Calculations on the etch step (*O)SnF3 + HCl(g) → *OH + SnClF3(g) (HCl breaking the last Sn-O back bond; once the site has reacted with 2 HF; Sn in place of the reacting Si atom; the site also has a dative bond to *OH) on α-cristobalite SiO2(101) slab terminated by 4.9 single Si–OH groups per nm² of surface (supercell cross-section 1.63 nm²) with HSE06-D3(BJ)//r2SCAN+rVV10 yield a computed gap of the thin slab with its surface states (before the step) of 6.85 eV, a highest occupied level of the slab (before the step, relative to vacuum) of -9.62 eV, a lowest unoccupied level of the slab (before the step, relative to vacuum) of -2.77 eV, a computed gap of the thin slab with its surface states (after the step, with any gaseous product gone) of 7.63 eV, a highest occupied level of the slab (after the step, with any gaseous product gone, relative to vacuum) of -9.07 eV and a lowest unoccupied level of the slab (after the step, with any gaseous product gone, relative to vacuum) of -1.44 eV.
Calculations on the etch step SF4(g) → F (on 1 Si) + SF3 (on 2 N), with the surface's N-Si and N-Si parted (SF4 breaking its S-F bond) on pristine (10-10) facet of β-phase Si3N4 (supercell cross-section 1.32 nm²) with HSE06-D3(BJ)//r2SCAN+rVV10 yield a computed gap of the thin slab with its surface states (before the step) of 2.74 eV, a highest occupied level of the slab (before the step, relative to vacuum) of -5.70 eV, a lowest unoccupied level of the slab (before the step, relative to vacuum) of -2.96 eV and a computed gap of the thin slab with its surface states (with the products adsorbed) of 3.01 eV.
Calculations on the etch step (*Si)SiF3 + H2O(g) → *SiH + SiF3(OH)(g) (H2O breaking the last Si-Si back bond; once the site has reacted with 2 F2) on slab of Si(111) whose top-layer atoms are each capped with one F (supercell cross-section 1.15 nm²) with r2SCAN+rVV10 (remark: an adsorbed atom starts beneath the surface; its k-points omit Γ, so the gap may be too wide) yield a computed gap of the thin slab with its surface states (before the step) of 1.50 eV.
Calculations on the etch step (*GeF)(*Si)2SiF + HF(g) → (*Si)2SiF2 + *GeHF (HF breaking the Si-Ge dimer bond) on dimerized Si0.5Ge0.5(100)-(2×1) with all dimer atoms singly capped by fluorine (Si site, nearest neighbors before the step: F 1.60 Å, Si 2.35 Å, Si 2.36 Å, Ge 2.47 Å, bond broken: 2.47 Å, cell area: 1.22 nm²) with r2SCAN+rVV10 (remark: its k-points omit Γ, so the gap may be too wide; one random arrangement of the alloy) yield a computed gap of the thin slab with its surface states (before the step) of 1.41 eV, a computed gap of the thin slab with its surface states (at the transition state) of 1.39 eV and a computed gap of the thin slab with its surface states (with the products adsorbed) of 1.50 eV.
Calculations on the reaction H2 → H* + H* (dissociative adsorption) on unpassivated a-InGaZnO4 surface (slab area 1.16 nm² per cell) with HSE06-D3(BJ)//r2SCAN+rVV10 (remark: a product with both H on O may be much lower; one patch of a glass that a learned potential made) yield a computed gap of the thin slab with its surface states (with the products adsorbed) of 2.86 eV.
Calculations on the etch step COF2(g) → COF (on 1 O and 1 Zr) + F (on 1 Zr) (COF2 breaking its C-F bond) on bare monoclinic ZrO2(-111) (1.33 nm² cell) with HSE06-D3(BJ)//r2SCAN+rVV10 yield a computed gap of the thin slab with its surface states (before the step) of 5.25 eV, a highest occupied level of the slab (before the step, relative to vacuum) of -7.57 eV, a lowest unoccupied level of the slab (before the step, relative to vacuum) of -2.32 eV and a computed gap of the thin slab with its surface states (with the products adsorbed) of 5.27 eV.
Calculations on the etch step *AlF + *NH + HF(g) → *AlF-F + *NH-H (HF splitting its H-F bond over AlF and NH) on F/H-terminated AlN(10-10) (one F per surface Al, one H per surface N) (supercell cross-section 0.93 nm²) with HSE06-D3(BJ)//r2SCAN+rVV10 yield a computed gap of the thin slab with its surface states (before the step) of 6.05 eV, a highest occupied level of the slab (before the step, relative to vacuum) of -9.18 eV, a lowest unoccupied level of the slab (before the step, relative to vacuum) of -3.14 eV, a computed gap of the thin slab with its surface states (at the transition state) of 6.05 eV and a computed gap of the thin slab with its surface states (with the products adsorbed) of 6.04 eV.
Calculations on the reaction NH2* + aniline → NHPh* + NH3 (surface group's replacement) on amorphous Si2N2O with 1.7 NH2, 3.4 OH and 3.4 NH per nm² (slab area 1.18 nm² per cell) with r2SCAN+rVV10 (remark: one patch of a glass that a learned potential made) yield a computed gap of the thin slab with its surface states (before the step) of 4.44 eV.